imidazole adsorbed on amorphous SiO2 with 4.1 F per nm², associative (non-dissociative) adsorption at 0.69 nm⁻² by rev-vdW-DF2//r2SCAN+rVV10 (remark: not checked against measurements; distant slab atoms move, so it may depend on the cell's size; one small patch, and a learned potential made the glass; the surface is metastable, as it has a lower form) -> energy of adsorption, negative when adsorption is favorable -0.99 eV
dicobalt hexacarbonyl tert-butylacetylene adsorbed on bare α-Al2O3(0001), associative (non-dissociative) adsorption at 0.73 nm⁻² by r2SCAN+rVV10 (remark: not checked against measurements; a bond of the surface opens) -> energy of adsorption, negative when adsorption is favorable -2.20 eV
PH3 adsorbed on Si(110), with one H on each top Si atom, coverage 0.80 per nm², intact by r2SCAN+rVV10 (remark: not checked against measurements) -> energy of adsorption, negative when adsorption is favorable -0.14 eV
EtSH adsorbed on amorphous HfO2 with 6.7 F per nm², associative (non-dissociative) adsorption at 0.84 nm⁻² by rev-vdW-DF2//r2SCAN+rVV10 (remark: not checked against measurements; one small patch, and a learned potential made the glass; the surface is metastable, as it has a lower form) -> energy of adsorption, negative when adsorption is favorable -1.02 eV
SiBr₂(CH₃)₂ on Mo(110) by rev-vdW-DF2 (remark: this method missed its lab check) -> Ead (negative = bound) -0.95 eV, formation energy ΔEf with respect to gaseous CH₄, SiH₄, HBr and H₂ -2.31 eV